CaLi$_2$Ge [No. 59] by DFT-r2SCAN => net moment 0.00 μB per atom
Ca2FeReO6 [P21/c] by DFT-r2SCAN => net moment 0.00 μB per atom [measured: saturation moment per atom 0.22 μB (double perovskite, 4.2 K, at 5 T)]
YCl$_3$ [No. 62] by r²SCAN+rVV10 => net moment 0.00 μB per atom
LiBH$_2$S [No. 67] by DFT-r2SCAN => net moment 0.00 μB per atom
HfMgF$_6$ [No. 225] by r²SCAN0 => net moment 0.00 μB per atom
Ba$_2$As [No. 139] by r²SCAN+rVV10 => net moment 0.00 μB per atom
ordered Ba0.5Ca0.5TcO3 [#140] by DFT-r2SCAN => net moment 0.00 μB per atom
CsGeI$_3$ [No. 160] by r²SCAN+rVV10 => net moment 0.00 μB per atom
CrAsO4 [Cmmm] by r²SCAN+U => net moment 0.00 μB per atom
Mn$_6$Li$_3$As$_5$ [No. 44] by DFT-r2SCAN => net moment 0.01 μB per atom
ZrNiLa$_2$O$_6$ [No. 14] by DFT-PBE => net moment 0.00 μB per atom
breithauptite (NiSb) [No. 194] by r²SCAN+rVV10 => net moment 0.00 μB per atom
Os$_2$KO$_6$ [No. 194] by DFT-PBE => net moment 0.00 μB per atom
alpha-MoHg$_2$O$_4$ by DFT-r2SCAN => net moment 0.00 μB per atom
RaCoO3 [P63/mmc] by r²SCAN+U (remark: the magnetic order is undecided) => net moment 0.00 μB per atom
ErVB4 [Cmmm] by DFT-PBE (remark: 4f moments left out) => net moment 0.00 μB per atom